Computed values

We ran SevenNet-0 (machine-learned potential) on PtAlSi (space group P4/nmm) and found that its c$_{44}$ is 30.17 GPa, its Poisson's ratio (Voigt–Reuss–Hill average) is 0.415, its longitudinal acoustic velocity (polycrystalline average) is 4.739 km s⁻¹, its aggregate shear-wave velocity V$_{S}$ is 1.802 km s⁻¹ and its Debye temperature from elastic constants is 238.0 K.